Computed values

compound & space group & system & theory & remark & result \\
\hline
PbSiGe2 (11-20) surface & R3m, No. 160 & d_slab = 4.2 Å & GGA-PBEsol & - & calculated E_g 0.45 eV \\
B2NP (11-20) surface & P3m1, No. 156 & d_slab = 7.2 Å & GGA-PBEsol & - & mean nearest-neighbour distance 1.623 Å; slab thickness d between the centres of the outermost atoms 6.519 Å; shortest nearest-neighbor distance 1.442 Å \\
Pb2SnSe3 (11-20) surface & P-3m1, No. 164 & d_slab = 4.3 Å & GGA-PBEsol & - & electron affinity (EA) 3.40 eV \\
VSnSe4 & C2/m, No. 12 & 2D slab, 2-layer slab & GGA-PBEsol & - & magnetic moment 0.11 μB/atom \\
MoReS4 & Pm & sheet, 3 layers & LDA & - & work function 4.68 eV \\
InGaAsBi (11-20) surface & R3m, No. 160 & d_slab = 6.6 Å & r²SCAN & - & electron affinity (EA) 4.36 eV \\
InGaAl2P4 (010) surface & Cm, No. 8 & d_slab = 7.9 Å & LAK & - & calculated minimum direct energy gap 2.159 eV \\
MgGeAs2 & Pna21 & (010) surface, 8.4 Å film & SCAN & doubtful: it includes the strain energy of another functional's geometry & surface formation energy 0.58 J m⁻² \\
FeCo3PtNi3 & Pmm2 & - & LDA & - & DOS within ~0.4 eV of E_F 1.244 states/eV per atom; degree of spin polarisation around E_F -41.04 %; largest local magnetic moment (spin contribution) 2.609 Bohr magnetons \\
ordered Si0.5Ge2.5N4 & Pm, No. 6 & neutral native Ge interstitial, 28-atom supercell, referenced to the pure elements & GGA-PBEsol & - & ΔE_f 4.42 eV \\
siderite (ferrous carbonate) & R-3c, No. 167 & - & HSE & - & magnetic moment 0.80 μB/atom \\
In2GaP3 (100) surface & Imm2, No. 44 & d_slab = 4.0 Å & HSE06@PBE & - & ionization potential (IP) 5.85 eV \\